- Ru at the Σ5 (310)/[001] symmetric tilt GB in body-centred cubic W, 0.79 nm² per solute atom: DFT (PBEsol) (remark: the same calculation in r2SCAN missed its lab check) E<sub>seg</sub>,min (from a bulk W substitutional site, negative if bound) -0.99 eV